Simulation summary

PBEsol+DMFT gives PtSe6SnTi in P312, no. 149 (at a pressure of 8 GPa) a theoretical VBM–CBM gap of 0.00 eV.

PBEsol predicts that VZr2TaSi4 in Pmmm (at 12 GPa) has a cell volume per atom of 14.6 Å^3/atom.

r2SCAN gives HfK2Se4Sn in Imma, no. 74 a cell volume per atom of 27.9 Å^3/atom.

In the lab, Mg2Ni (Mg2Ni type, P6222) shows a density of 3.46 g/cm³. r2SCAN predicts that Mg2Ni in I4/mcm has a mass density of 3.553 g/cc, a ⟨dNN⟩ of 2.628 Å, a cell parameter a of 6.161 Å, a lattice parameter c of 5.285 Å and a shortest distance between nickel and a neighbouring atom of 2.628 Å.